Calculated properties

| formula | space group | system | functional | remark | result |
|---|---|---|---|---|---|
| Fr2NiCl6 | Fm-3m | neutral Cu interstitial (Cu_i), 36-atom cell | DFT-r2SCAN | doubtful | max. displacement of host atoms 0.579 angstrom |
| Cd4ZnS3Se2 | Cm | (010) surface, 4.1 Å film | HSE03 | - | calculated minimum direct band gap 2.890 eV |
| C15 TaV2 | Fd-3m | Mg substituting for V, 1 in 16 | AM05 | - | electronic density of states near the Fermi level (within about 0.4 eV) 1.141 states/eV per atom |
| Fe13Sn3 | Pm-3m | - | PET-OMat-S (machine-learned potential) | - | volume per atom 13.2 Å^3/atom |
| LaCuGa3 | I4mm | (100) slab, 6.4 Å film | DFT-PBEsol | doubtful | electronic density of states near the Fermi level (within about 0.2 eV) 0.524 states/eV per atom |
| W2Pt4Ni3 | - | thin film exposing the (100) face, about 8 Å thick (on the ordered crystal's own axes) | DFT-PBEsol | - | E_vac − E_F 4.39 eV |
| YFe2Ge2 | I4/mmm | - | DFT-PBEsol | - | crystal density 7.426 g/cm³; average distance from each atom to its closest neighbor 2.461 angstrom; average distance from Fe to its 4 nearest neighbors 2.310 angstrom |
| Nb5C2 | P-1 | neutral Nb vacancy (site 1 of 3), 28-atom cell, C-rich | DFT-PBEsol | - | formation energy 3.63 eV |
| La4Ag3Zn | P4/mmm | - | DFT-PBEsol | - | electronic density of states near the Fermi level (within about 0.4 eV) 1.035 states/eV per atom |
| AuAg4Al | Cmmm | (100) slab, 7.8 Å film | HSE03 | - | E_vac − E_F 4.33 eV |
| Ni7AgB4 | Amm2 | far pair | AM05 | - | electronic density of states near the Fermi level (within about 0.4 eV) 0.569 states/eV per atom |
| CoCu5Al | I4mm | (100) slab, 6.5 Å film | DFT-HSE06 | doubtful: it includes the strain energy of another functional's geometry | γ_surf 1.41 J m⁻² |